Simulation summary

formula & symmetry & theory & R at λ = 450 nm [%] & R at λ = 550 nm [%] & R at λ = 633 nm [%] & R at λ = 650 nm [%] \\
\hline
Mn2NbAl & P4/mmm & r2SCAN & 51 & 48 & 49 & 50 \\
C14 SrMg2 & P63/mmc & r2SCAN & 66 & 66 & 80 & 81 \\
Sc4PtAu3 & Pmm2, No. 25 & r2SCAN & 38 & 52 & 59 & 60 \\
Mg2Pd3Hg & Cmmm, No. 65 & r2SCAN & 51 & 57 & 66 & 68 \\
Y2Zn2In3 & Cmcm, No. 63 & r2SCAN & 56 & 60 & 58 & 57 \\
Ba3Ag3Ga8 & Immm, No. 71 & r2SCAN & 61 & 57 & 55 & 55 \\
Sc3HfGeSi7 & Pmm2 & r2SCAN & 48 & 54 & 56 & 56 \\
Ca6AgGa5 & Cmmm, No. 65 & r2SCAN & 55 & 58 & 65 & 65 \\
Sc5Ru4Cu & P4/mmm, No. 123 & r2SCAN & 42 & 46 & 39 & 39 \\
Lu3NiRh2 & P4/mmm, No. 123 & r2SCAN & 29 & 47 & 57 & 58 \\
LaCuAsF & P4/nmm, No. 129 & r2SCAN & 49 & 42 & 41 & 42 \\
Hf4AgAuN2 & Amm2, No. 38 & r2SCAN & 51 & 55 & 56 & 56 \\
Y3Ag4Sn2Si2 & Immm, No. 71 & r2SCAN & 49 & 50 & 50 & 51 \\
TmMnGe & Pnma, No. 62 & r2SCAN & 43 & 45 & 48 & 48 \\
alpha-WB & - & r2SCAN & 62 & 63 & 61 & 61 \\
Y6Mg23Pt & Fm-3m, No. 225 & r2SCAN & 69 & 69 & 69 & 68 \\
Ca2AgGe3 & Fmmm, No. 69 & r2SCAN & 47 & 47 & 42 & 41 \\
Zr3Ni2 & Immm & r2SCAN & 53 & 58 & 61 & 61 \\
SrCaAu4Zn2 & R-3m, No. 166 & r2SCAN & 60 & 66 & 71 & 71 \\
Ba3Ag9In2 & Immm, No. 71 & r2SCAN & 63 & 63 & 65 & 66 \\
Nb2PdSe6 & C2/m, No. 12 & r²SCAN+rVV10 & 39 & 38 & 39 & 39 \\
Hf3CSb & Cmcm & r2SCAN & 39 & 45 & 50 & 51 \\
Y5HfAs6 & C2/m, No. 12 & r2SCAN & 38 & 38 & 37 & 37 \\
MgRhPt2B & P4/mmm & r2SCAN & 61 & 62 & 59 & 59 \\